Calculated properties

r2SCAN+rVV10 with HSE06 band edges run on 1L-WSe2/1L-MoxW1−xS2 (x = 0.25) finished: conduction band discontinuity ΔEc (positive if higher in WSe2) = 0.394 eV
r2SCAN with HSE06 band edges run on interface between Re and AlSb (110) (remark: this method failed a lab check: a barrier's change between two contacts on one III–V crystal; this method failed a lab check: a barrier's change between two nitrides or other such compounds on Si or Ge) finished: n-SBH = 0.805 eV, p-SBH = 0.766 eV
r2SCAN+rVV10 with HSE06 band edges run on Mo0.25W0.75Se2 on MoTe2 finished: conduction band discontinuity ΔEc (positive if higher in Mo0.25W0.75Se2) = 0.117 eV
r2SCAN+rVV10 with HSE06 band edges run on ScOBr on In2Se3-oct finished: conduction band discontinuity ΔEc (positive if higher in ScOBr) = 2.15 eV